ωB97M-V//ωB97X-D3(BJ) gives OH⁻ loss from InF(OH)₂⁻ to form InF(OH) in the gas phase (remark: not checked against measurements) a dissociation energy D_0 of 3.41 eV. ωB97M-V//ωB97X-D3(BJ) predicts that the gas-phase dissociation SnCl2(OtBu)⁻ → SnCl(OtBu) + Cl⁻ (remark: not checked against measurements) has a dissociation energy D_0 of 2.04 eV. ωB97M-V//ωB97X-D3(BJ) gives the gas-phase dissociation MoCp2H⁺ → MoCp2 + H⁺ (remark: not checked against measurements) a dissociation energy D_0 of 10.04 eV. ωB97M-V//ωB97X-D3(BJ) predicts that the Ge⁺ + O dissociation channel of isolated GeO⁺ (remark: not checked against measurements; unsure, as CCSD(T) disagrees) has a dissociation energy D_0 of 3.58 eV. ωB97M-V//ωB97X-D3(BJ) predicts that the gas-phase H-loss channel [HOCO]⁺ → [CO₂]⁺ + H (parent molecule: hydroxyformyl radical) (remark: not checked against measurements) has a dissociation energy D_0 of 5.69 eV. ωB97M-V//ωB97X-D3(BJ) gives the dissociation of gaseous LaCl₂Br⁺ into LaCl₂ and Br⁺ (remark: not checked against measurements) a dissociation energy D_0 of 6.65 eV. ωB97M-V//ωB97X-D3(BJ) predicts that the dissociation of gaseous BHFCl⁺ into BHCl and F⁺ (remark: not checked against measurements) has a dissociation energy D_0 of 12.79 eV. ωB97M-V//ωB97X-D3(BJ) gives the gas-phase dissociation SiH2(NsBu2)⁻ → SiH(NsBu2)⁻ + H (remark: not checked against measurements) a dissociation energy D_0 of 3.23 eV. ωB97M-V//ωB97X-D3(BJ) gives the gas-phase dissociation Rh(acac)(cod)⁺ → Rh(cod) + acac⁺ (rearranged) (acac: acetylacetonato, cod: 1,5-cyclooctadiene) (remark: not checked against measurements) a dissociation energy D_0 of 5.74 eV. ωB97M-V//ωB97X-D3(BJ) gives the gas-phase dissociation ZnMe(NHtBu)⁻ → ZnMe + NHtBu⁻ (remark: not checked against measurements; the ion is at best metastable) a dissociation energy D_0 of 2.25 eV. ωB97M-V//ωB97X-D3(BJ) gives the gas-phase dissociation AlMe(NMe2)2⁺ → AlMe(NMe2)⁺ + NMe2 (remark: not checked against measurements) a dissociation energy D_0 of 2.58 eV. ωB97M-V//ωB97X-D3(BJ) predicts that the dissociation of gaseous CH₂FCHF₂⁺ into CHF₂CHF and H⁺ (parent molecule: 1,1,2-trifluoroethane) (remark: not checked against measurements) has a dissociation energy D_0 of 6.36 eV.